Simulation summary

Calculations on CaI₂ (0001) [P3̄m1] with a Pt (100) [Fm3̄m] overlayer, fit 2 with r2SCAN+rVV10 yield a shortest film–substrate distance of 2.66 angstrom and an interfacial dipole energy of 0.914 eV. Calculations on Pmn21 WTe2(001) on P-3m1 MgI2(0001) with r2SCAN+rVV10 yield a shortest film–substrate distance of 3.98 angstrom and an interfacial dipole energy of 0.141 eV.